DFT results

Calculations on Sc on Hf's site next to Ta on Hf's site in monoclinic HfO2 (P21/c) (charge +1, spin 1/2, about C1 symmetry, nucleus: Hf with 7 O at 2.04 to 2.21 Å, 2.14 Å from the atom with the most spin) with DD-PBE0 on HSE06 geometries (remark: the isotropic part lacks core polarization) yield an isotropic component of the ¹⁷⁷Hf hyperfine tensor of -18.4 MHz and a ¹⁷⁷Hf anisotropic hyperfine parameter b (A∥ = a + 2b) of -0.77 MHz.

Calculations on the Al$_\text{Hf}$-H$_\text{i}$ complex in ordered Hf$_{0.5}$Zr$_{0.5}$O$_{2}$ (Pc) (polar orthorhombic phase, Hf and Zr in alternate (001) planes, charge -1, spin 1/2, about C1 symmetry, nucleus: Hf with 7 O at 2.06 to 2.34 Å, 3.28 Å from the atom with the most spin) with DD-PBE0 on HSE06 geometries (remark: hardly checked against measurements for such a metal; this charge is never the stable one; the isotropic part lacks core polarization) yield an isotropic component of the ¹⁷⁷Hf hyperfine tensor of -12.2 MHz and a ¹⁷⁷Hf anisotropic hyperfine parameter b (A∥ = a + 2b) of 2.02 MHz.